{"compound": "Ni₂GeSe₄", "space_group": "Pnma, No. 62", "method": "r²SCAN shifted to the HSE06 gap", "RI (long-wavelength limit)": 3.28, "ion-clamped dielectric constant": 10.8, "real part of the complex refractive index at 589 nm": 4.40, "Δn (long-wavelength limit)": 0.183, "Δn(589 nm)": 0.069, "energy at which direct absorption first reaches 1 per micrometre [eV]": 1.83}
{"compound": "LaFeO₃", "space_group": "P4mm, No. 99", "method": "r²SCAN+U shifted to the HSE06 gap", "RI (long-wavelength limit)": 2.27, "ion-clamped dielectric constant": 5.13, "real part of the complex refractive index at 589 nm": 2.35, "Δn (long-wavelength limit)": 0.008, "Δn(589 nm)": 0.009, "Abbe number (νd)": 21}
{"compound": "K₂NiTeO₆", "space_group": "R3, No. 146", "method": "r²SCAN+U shifted to the HSE06 gap", "RI (long-wavelength limit)": 2.07, "ion-clamped dielectric constant": 4.29, "real part of the complex refractive index at 589 nm": 2.22, "Δn (long-wavelength limit)": 0.213, "Δn(589 nm)": 0.295, "Abbe number (νd)": 8.3}
{"compound": "KY(SeO₃)₂", "space_group": "Pnma, No. 62", "method": "r²SCAN shifted to the HSE06 gap", "RI (long-wavelength limit)": 1.75, "ion-clamped dielectric constant": 3.06, "real part of the complex refractive index at 589 nm": 1.78, "Δn (long-wavelength limit)": 0.104, "Δn(589 nm)": 0.112, "Abbe number (νd)": 40}